First-principles data

When Ag3RhSc2Mg2 (I4/mmm) is calculated with OFR2 (remark: doubtful: it includes the strain energy of another functional's geometry), the mixing energy relative to Sc4RhAg3 and Mg4RhAg3 in the P4/mmm structure is -15.89 meV/atom.